| Formula | System | Method | Remark | Result |
|---|---|---|---|---|
| reaction Ru(chd)* → Ru* + chd* on Ru(10-11) | chd: 1,3-cyclohexadiene | rev-vdW-DF2 | this method puts whole depositions too far uphill | reaction energy relative to isolated adsorbed species, without coadsorbate interactions -0.17 eV |
| reaction Rh(EtCp)(cod)* + H* → Rh(cod)* + EtCpH* on Rh(111) | EtCpH: 1-ethylcyclopentadiene, cod: 1,5-cyclooctadiene | rev-vdW-DF2 | this method puts whole depositions too far uphill | reaction energy relative to isolated adsorbed species, without coadsorbate interactions -1.50 eV |
| bare W(110) | reaction CH3O3S* → CH3O2S* + O* at a full inhibitor layer of methanesulfonic acid (bound by MeSO3H → CH3SO3* + ½ H2; 6.1 per nm²), 1.48 nm² cell | r2SCAN+rVV10 | this method missed its lab check on layers' densities and losses; the products may lie far above their lowest places | ΔE$_{rxn}$ to the adsorbed products -0.95 eV |
| the reaction ScCp2Cl* + AlI3* → ScCp2* + AlClI3* on Al/Sc-terminated Al3Sc(111) | - | r2SCAN+rVV10//rev-vdW-DF2 | this method puts whole depositions too far uphill | reaction energy relative to isolated adsorbed species, without coadsorbate interactions 0.76 eV |